Calculations on Bi3ThO4F5 (P2_1/m, monoclinic) with r2SCAN meta-GGA yield a formation energy of -2.7 eV per atom.